{"formula": "Cu(111) surface, bare before 9.1 Cl per nm² were added", "case": "one impact of a neutral 25 eV Ar atom, 0° incidence, aim 0.1 Å from the highest Cu atom, line of flight 1.83 Å from Cl at +1.6 Å and 1.97 Å from Cl at +1.6 Å relative to the top, T_slab = 0 K, at the peak of the force on the projectile", "xc": "RPBE on r2SCAN geometries", "remark": "not checked against measurements; one trajectory, not a mean", "potential energy (relative to the slab at rest and the projectile far away) [eV]": 12.97}
{"formula": "α-Al₂O₃", "sg": "R-3c", "case": "N(O)–Ca(Al) complex, charge +1, spin 1/2, about C1 symmetry, nucleus: Al with 4 O at 1.75 to 2.13 Å and 1 N at 1.88 Å, 1.88 Å from the atom with the most spin", "xc": "PBEsol on HSE06 geometries", "remark": "this charge is never the stable one", "quadrupole coupling eQVzz/h of ²⁷Al [MHz]": 8.53, "net spin on the atom (in its Voronoi cell) [electrons]": 0.000}
{"formula": "α-cristobalite SiO2(101) with 4.9 single silanols per nm²", "case": "reaction O-H* + AsCl3 → O-AsCl2* + HCl (first ligand exchange), 1.63 nm² cell", "xc": "HSE06-D3(BJ)//r2SCAN+rVV10 with a ωB97M-V cluster correction", "remark": "not checked against measurements", "adsorption energy before reaction (negative if bound) [eV]": -0.63, "reaction energy (from the separated reactants to the separated products) [eV]": -0.03, "reaction energy (from the separated reactants to the adsorbed products, before desorption) [eV]": -0.29, "desorption energy of the gaseous product [eV]": 0.26}
{"formula": "gaseous SnCl2(NMe2)", "case": "name: dichloro(dimethylamido)tin", "xc": "CCSD(T)//ωB97X-D3(BJ)", "remark": "not checked against measurements; the ion is at best metastable", "adiabatic ionization energy [eV]": 7.87}
{"formula": "Pmc21 MgZnO₂ doped with 2.6×10^21 cm^-3 Ge on Mg sites (12.5% substitution)", "case": "chemically ordered alloy, periodic neutral impurities, r2SCAN lattice of the undoped host, spin-orbit coupling neglected", "xc": "r2SCAN meta-GGA", "remark": "not checked against measurements; the host is distorted throughout the cell; the valence band edge is ill-defined", "theoretical mean energy of the second-lowest impurity band in the gap (above the valence band edge) [eV]": 1.33, "theoretical bottom of the second-lowest impurity band in the gap (above the valence band edge) [eV]": 0.94, "theoretical top of the second-lowest impurity band in the gap (above the valence band edge) [eV]": 1.46, "filling of the second-lowest impurity band in the gap [%]": 100, "share on Ge of the second-lowest impurity band in the gap [%]": 30, "share on Ge's neighbors of the second-lowest impurity band in the gap [%]": 53}
{"formula": "the reaction Sc(Me-amd)Cp2* → Sc(Me-amd)(Cp)* + (Cp)* on Al/Sc-terminated Al3Sc(111) precovered with 15.3 Al per nm²", "case": "2.03 nm² cell, Me-amd: N,N'-dimethylacetamidinate", "xc": "rev-vdW-DF2", "remark": "this method missed its lab check on clean surfaces' barriers; the surface itself rearranges; the layer rearranges into a higher form than its reference, and a lower one may exist; the path may rise further; only an estimate, as no saddle converged", "activation barrier from the adsorbed reactant [eV]": 0.85, "energy of the transition state relative to the gas-phase reactant [eV]": -0.12}
{"formula": "baddeleyite (ZrO₂)", "case": "platinum diffusing interstitially, path: the lowest for long-range travel along one line, charge +2", "xc": "HSE06 hybrid DFT", "remark": "not checked against measurements", "migration barrier [eV]": 3.91}
{"formula": "amorphous Ga-Zn oxide (Ga:Zn = 5:1)", "case": "O atom (neighbours Ga at 1.86 Å (which has 5 O), Ga at 1.87 Å (3 O), Ga at 1.87 Å (4 O); 2.99 Å from the defect) at an O vacancy with one H 2.3 Å away (charge 0; as H on metal; the missing O was bonded to 3 Ga; the metals nearest to the vacant site are Ga at 1.8 Å, Ga at 2.0 Å, Ga at 2.2 Å, Ga at 3.1 Å and Zn at 3.4 Å)", "xc": "HSE06 on r2SCAN geometries", "remark": "a learned potential made the glass; this form is never the stable one in HSE06", "net s spin on the atom (in its PAW sphere) [electrons]": 0.006, "net p spin on the atom (in its PAW sphere) [electrons]": 0.033}
{"formula": "cubic NbC", "sg": "Fm-3m", "case": "sodium diffusing by the vacancy mechanism, Nb-site substitutional–vacancy pair, vacancy also on the Nb site", "xc": "RPBE on r2SCAN geometries", "remark": "not checked against measurements; the ideal crystal is unstable in this method; an upper bound; activation energies built on it missed their lab check", "migration barrier (in all three dimensions) [eV]": 4.13, "top of the highest hop in which the guest moves (above the lowest guest-vacancy pair) [eV]": 2.55}
{"formula": "GaN", "case": "Sc(Ga)–Al(Ga) complex, charge 0, atom: N with 1 Al at 1.88 Å, 2 Ga at 1.94 Å and 1 Sc at 2.07 Å, 1.9 Å from the defect", "xc": "r2SCAN ΔSCF", "remark": "such values missed their lab check", "core-level N 1s binding-energy shift (relative to the perfect crystal) [eV]": -0.49, "initial-state part of the N 1s shift (relative to the perfect crystal) [eV]": -0.66, "final-state (screening) part of the N 1s shift (relative to the perfect crystal) [eV]": 0.17}
{"formula": "O-covered Ir(111) (0.25 ML, fcc sites, 2×2)", "case": "N atom (in C4H12N2Si; bonded to 2 C and Si) of reacted SiH2(NMe2)2 (split into C4H12N2Si (on Ir and O), H (on O) and H (on Ir)), coverage 0.98 × 10¹⁴ cm⁻²", "xc": "RPBE ΔSCF on r2SCAN+rVV10 geometries", "remark": "not checked against measurements; other products may be lower", "core-level N 1s binding-energy shift (relative to N bonded to 2 C and Si in gaseous SiH2(NMe2)2, after adding the adsorbate-free surface's work function) [eV]": -0.17}
{"formula": "CH2CH2I adsorbed on Rh(111) precovered with 3.0 CH2CHCH2 per nm²", "case": "1.01 nm² cell", "xc": "RPBE//rev-vdW-DF2", "remark": "the same calculation in rev-vdW-DF2 missed its lab check on clean surfaces; the layer rearranges into a higher form than its reference, and a lower one may exist; an adsorbed state may be short-lived", "formation energy (against CH4(g), HI(g) and H2(g)) [eV]": 3.16}